formula; symmetry; theory; volume-normalized absorption cross section of a small nanosphere in water (400–700 nm) [μm²/μm³]; volume-normalized absorption cross section of a small nanosphere in water (700–1350 nm) [μm²/μm³]
Hf1 Mg14 Zn1; P-6m2, #187; r2SCAN meta-GGA; 9.7; 2.1
Cu1 Ir4 La2 P3; P-4m2, #115; r2SCAN meta-GGA; 13; 3.9
Ca1 Pt1 Y1; C2/m, #12; r2SCAN meta-GGA; 31; 7.2
Ag1 Mg2 Pd6; P42/mnm, #136; r2SCAN meta-GGA; 20; 4.8
Ba1 Ga1 Ge1 Zn2; I4mm, #107; r2SCAN meta-GGA; 12; 7.2
Ge5 Sc2; Pmmn, #59; r2SCAN meta-GGA; 14; 3.7
BiPd6O8; Fm-3m; r2SCAN meta-GGA; 12; 2.5
D022 VPt3; I4/mmm; r2SCAN meta-GGA; 8.7; 3.4
alpha-Hf; -; r2SCAN meta-GGA; 12; 4.5
Pt2Ge3; R-3c; r2SCAN meta-GGA; 14; 4.5
Ag2 Y1 Zn5; Immm, #71; r2SCAN meta-GGA; 19; 3.4
Li1 Rh2 Si2; P4/mbm, #127; r2SCAN meta-GGA; 14; 8.1
C2 Nb4 Sb1 Zn1; P-6m2, #187; r2SCAN meta-GGA; 13; 4.2
RhCu3Al4; P4/mmm; r2SCAN meta-GGA; 13; 3.4
Fe1 Pd1 Pt1 V1; I-4m2, #119; r2SCAN meta-GGA; 10; 3.2
HfRuAl; P-62m; r2SCAN meta-GGA; 11; 5.8